Computed values

r²SCAN+rVV10 gives a nonpolar o-phase (Pbcn) HfO₂ (010) film with 8 layers of metal ions and vacuum on both sides (indices based on a 4.9 × 5.7 × 5.2 Å unit cell, bare surfaces) (remark: the same calculation in HSE06 missed its lab check; the k-mesh can miss a band edge) an ionisation energy (from the bulk band edge, mean of both faces) of 7.81 eV.
one-shot HSE06 on r²SCAN+rVV10 orbitals and geometries gives a slab model of the tetragonal Hf₀.₅Zr₀.₅O₂ (101) surface (P42/nmc, free-standing, 3 cation layers) (bare slab with cations ordered in alternating Hf and Zr planes, Miller indices for a 3.6 × 3.6 × 5.2 Å cell) (remark: not checked against measurements; it may have no barrier to the lower form; only metastable; the k-mesh can miss a band edge) an ionisation energy (face with the higher vacuum level) of 7.91 eV, an ionisation energy (face with the lower vacuum level) of 7.87 eV, an electron affinity (face with the higher vacuum level) of 2.25 eV, an electron affinity (face with the lower vacuum level) of 2.20 eV and a calculated band gap (counting any surface states) of 5.7 eV.